First-principles data

compound  space group  method  result
triclinic ZnFeF5  P-1  r²SCAN+U  elastic shear modulus 27.8 GPa; elastic modulus 72.3 GPa; Poisson's ratio 0.30; crystal density 4.09 g/cm3; bulk modulus B 53.2 GPa; universal anisotropy 3.2
tetragonal KZn4As2P  P4/mmm  r²SCAN shifted to the HSE06 gap  n(E ⊥ c) at 589 nm 3.63; index of refraction along c at a wavelength of 589 nm 3.56
orthorhombic CsAgHgS2  Cmme  r²SCAN+rVV10  valence-band separation Ev1 − Ev2 0.29 eV
triclinic C8H11Cl2CuN2  P-1  r²SCAN+rVV10  band gap pressure coefficient -14.6 meV/GPa; calculated derivative of the band gap with respect to ln V 0.24 eV; calculated dE_g^dir/d ln V 0.15 eV; bulk modulus B 16.7 GPa
orthorhombic NiRuGe2  Pmc2_1  DFT-r2SCAN  Ru NQCC (absolute value) 78.7 MHz; highest Ru NQR frequency 23.0 MHz
cubic YIr4In  F-43m  DFT-HSE06  calculated E_gap 0.0 eV
orthorhombic BaAuSb2  Cmcm  r²SCAN+rVV10  abs. cross section per particle volume (small sphere in water, 400–700 nm) 16 μm²/μm³; abs. cross section per particle volume (small sphere in water, 700–1350 nm) 8.0 μm²/μm³
cubic Ra2OsH6  Fm-3m  DFT-r2SCAN  valence-band separation Ev1 − Ev2 0.00 eV